Compound & Symmetry & Functional & Remark & Result & measured \\
\hline
C6H7N3OS & P21/c & DD-r2SCANH & - & calculated band gap E$_{g}$ 4.78 eV & - \\
Rh$_{2}$Co$_{3}$ & #69 & r2SCAN meta-GGA & doubtful: it includes the strain energy of another functional's geometry & ΔE$_{f}$ 0.15 eV atom⁻¹ & - \\
MnNiF$_{6}$ & #148 & GGA-PBEsol & - & cell length a 4.949 Å; unit cell dimension c 13.05 Å; crystal density 4.096 g/cc; average nearest-neighbor distance ⟨d$_{NN}$⟩ 1.839 Å & a = 4.91, c = 13.17 Å (LiSbF6 type) \\
VPt$_{2}$SSe$_{5}$ & #156 & rVV10 & - & volume 21.3 Å^3/atom & - \\